Simulation summary

triclinic C6F8O4 (space group P-1); HSE06+D3(BJ); wavenumber of the lowest-lying optical phonon at the Brillouin zone centre (negative if imaginary) 33.66 cm^-1
monoclinic WPt2Ni2 (space group C2/m); MACE-MPA-0 (machine-learned potential) (remark: without LO-TO splitting); top zone-centre optical mode 211 cm^-1
monoclinic strontium yttrium tantalate (Sr2YTaO6) (space group P21/c), under an applied pressure of 8 GPa; r²SCAN; a 5.727 Å; length of lattice vector b 5.795 Å; c lattice constant 9.926 Å; mass density 6.666 g/cc; mean nearest-neighbor separation 2.100 Å
monoclinic Ta4ReSe10 (space group Cm); r2SCAN+D3(BJ); mean density of states in a window of roughly ±0.4 eV centred on E_F 0.397 states/eV per atom
orthorhombic WCoFe6 (space group Fmmm); PET-OMat-S (machine-learned potential); E_f 0.11 eV per atom
orthorhombic W5V3 (space group Cmmm); v2-sregTM (remark: doubtful); mean density of states in a window of roughly ±0.2 eV centred on E_F 0.619 states/eV per atom
ZnTa2O6 (space group P42/mnm), +0.5% biaxial strain in the (100) plane; MACE-MPA-0 (machine-learned potential); total energy per atom referenced to zero strain 0.513 meV/atom; direction-averaged in-plane stress σ_ip (positive for tension) 1.382 GPa
cubic CrFe4Rh (space group F-43m), biaxially strained by +2.25% in the (001) plane; SevenNet-0 (machine-learned potential); total energy per atom referenced to zero strain 8.167 meV/atom; direction-averaged in-plane stress σ_ip (positive for tension) 4.940 GPa
monoclinic LHO (La2Hf2O7) (space group C2/m); MACE-MPA-0 (machine-learned potential) (remark: without LO-TO splitting); top zone-centre optical mode 707 cm^-1; vs experimental value: La2Hf2O7 (pyrochlore, Fd-3m): highest zone-centre phonon = 755 cm⁻¹ (powder, highest Raman-active mode, F2g, Raman spectroscopy)
trigonal NaIrS2 (space group P-3m1); MACE-MPA-0+D3(BJ) (machine-learned potential); wavenumber of the lowest-lying optical phonon at the Brillouin zone centre (negative if imaginary) 117.0 cm^-1
CrSb2O6 (space group P42/mnm); TM; mean density of states in a window of roughly ±0.4 eV centred on E_F 0.217 states/eV per atom; degree of spin polarisation around E_F -16.09 %; maximum atom-resolved spin moment 2.724 μB
monoclinic ditantalum pentoxide (Ta2O5) (space group C2/m), +2.4% uniaxial deformation along [001]; HSE06 (remark: doubtful); directionally averaged hole effective mass (harmonic mean) 1.265 m₀
ScPb2VO6 (space group P4/mmm); r²SCAN; mean density of states in a window of roughly ±0.2 eV centred on E_F 0.033 states/eV per atom
Ti4Rh4Sb3As (space group P-43m); PBEsol; directionally averaged hole effective mass (harmonic mean) 0.669 m₀
tetragonal Cu2CdSnTe4 (space group I-42m); r²SCAN; a 6.255 Å; c lattice constant 12.37 Å; mass density 5.959 g/cc; mean nearest-neighbor separation 2.645 Å; min. Te–1NN distance 2.585 Å; longest Te bond length in the first coordination shell 2.841 Å; vs experimental value: a = 6.198, c = 12.256 Å (tetragonal), density = 6.127 g/cm³ (stannite, 300 K, X-ray)
tetragonal Rb2ZnGeSe4 (space group P42/mcm); PBEsol; average volume per atom 26.2 Å^3/atom
trigonal Sr6IrO (space group P-31m); r2SCAN+rVV10; E_f -0.69 eV per atom
Ti2VNi3 (space group R-3m), -1% uniaxial strain along [1-100]; r²SCAN; a 4.789 Å; c lattice constant 11.56 Å; mass density 6.963 g/cc; mean nearest-neighbor separation 2.492 Å; min. Ni–1NN distance 2.371 Å; longest Ni bond length in the first coordination shell 2.416 Å
tetragonal HfFePd6 (space group P4/mmm), biaxially strained by -0.8% in the (001) plane; PBEsol; lattice strain perpendicular to the (001) planes 0.946 %
NiO (space group I4/m); BEEF-vdW; mean density of states in a window of roughly ±0.2 eV centred on E_F 0.847 states/eV per atom
tetragonal Be4CdTe5 (space group I-4m2); GFN1-xTB (tight binding); compression modulus 76 GPa
tetragonal V4NbGa3 (space group I4/mmm); PET-OMat-S (machine-learned potential); average volume per atom 14.7 Å^3/atom
hexagonal SrPd3Cu2 (space group P6/mmm); PET-OMat-S (machine-learned potential); compression modulus 95 GPa
orthorhombic BeCd3Se2Te2 (space group Pmm2); r²SCAN; effective mass of electrons 0.12 m₀
monoclinic ordered MoTa0.5Nb0.5As3 (space group Cm), under an applied pressure of 12 GPa; vdW-DF3-opt2; mean density of states in a window of roughly ±0.2 eV centred on E_F 0.400 states/eV per atom
AlGeSb (space group P-3m1); HSE06 (remark: doubtful: it includes the strain energy of another functional's geometry); E_f -0.04 eV per atom
BiSeBr (space group P63mc); HSE06+D3; stiffness matrix element C33 12.86 GPa; stiffness matrix element C44 4.78 GPa; Poisson's ratio (Hill) 0.249
monoclinic Rh2CuAl (space group P2/m), with the lattice vectors of Ni2CuAl; OFR2; mean density of states in a window of roughly ±0.2 eV centred on E_F 0.484 states/eV per atom
tetragonal CrMnPt6 (space group P4/mmm); TPSS; net magnetic moment μ 0.87 μ_B/atom
tetragonal Zr5Ni4Al (space group P4/m); MACE-MPA-0 (machine-learned potential); stiffness matrix element C44 43.18 GPa; Poisson's ratio (Hill) 0.395; speed of sound (longitudinal, polycrystalline) 4.716 km s⁻¹; polycrystalline shear wave velocity 1.966 km s⁻¹; Θ_D (elastic) 256.5 K
cubic MgTiFe4 (space group F-43m), +0.5% uniaxial deformation along [111]; PBEsol+DMFT; largest screened d-shell local moment in the paramagnetic phase 0.905 μB; largest instantaneous d-shell magnetic moment 1.962 μB; quasiparticle mass enhancement 1/Z 2.242
alpha-cristobalite GeO2 (space group P41212), +2% uniaxial strain along [100]; PBEsol; total energy per atom referenced to zero strain 0.635 meV/atom; longitudinal stress in uniaxial tension (+) or compression (−) 0.795 GPa